DFT results

PBEsol gives the As(Si) defect in AlB2-type YSi2 (1 out of 24) a substitution energy of 0.1 eV.
r²SCAN gives TiNb2Mo3(010) (Amm2, #38) (film thickness 9.1 Å) a surface energy of 2.5 J/m².
r²SCAN gives Ba3SiO5 (P-43m, #215) an onset of strong absorption (10 per μm) of 5.407 eV, a reflectance at 589 nm of 9.301 %, a refractive index at 589 nm of 1.878, an extinction coefficient at 589 nm of 0.000, a refractive index at 193 nm of 2.115 and an extinction coefficient at 193 nm of 0.392.
PBEsol gives the Ga(Zn) defect in Ni9ZnSb2 (P4/mmm, #123) (1 out of 4) a substitution energy of -0.8 eV.
r²SCANh predicts that S substituting for O (next to 1 Ta) in Ba3CaTa2O9 (P-3m1) (11.1% S) has a calculated widest gap near the Fermi level of 3.599 eV and a calculated gap between filled and empty levels of 3.599 eV.
HSE06 predicts that the Vac(Zn) (q = 0) defect in Cd2Zn2S3Se (Amm2, #38) (cell size N_atoms = 32) has a calculated widest gap near the Fermi level of 2.200 eV and a calculated gap between filled and empty levels of 0.000 eV.
r²SCAN predicts that NaScSn2O6 (R3) has a lattice constant a of 5.430 Å, a lattice constant c of 14.19 Å, a density of 5.517 g/cm³, a mean distance to the nearest neighbour of 2.070 Å and a mean distance from Sn to its 3 nearest neighbours of 2.043 Å.
r²SCAN predicts that Sr2Zn4SnSi3 (P-4m2, #115) has a lattice constant a of 4.376 Å, a lattice constant c of 10.65 Å, a density of 5.210 g/cm³, a mean distance to the nearest neighbour of 2.679 Å and a mean distance from Sn to its 4 nearest neighbours of 2.689 Å.
PBEsol predicts that Rh3Cu(11-20) (R-3m, #166) (film thickness 8.0 Å) has a surface energy of 2.6 J/m².
r²SCAN gives the (100) surface of ZrNiCuSi2 (I-4m2) (7.4 Å film) a density of states within about 0.2 eV of the Fermi level of 0.577 states/eV per atom.
optPBE-vdW predicts that Au2Cu3In(10-10) (P-62m, #189) (film thickness 12.7 Å) has a work function of 5.0 eV.
PET-OMAD-S (machine-learned potential) gives Ta2TiSiC4 (P3m1, #156) a lowest optical phonon at the zone centre (negative if imaginary) of 63.70 cm⁻¹.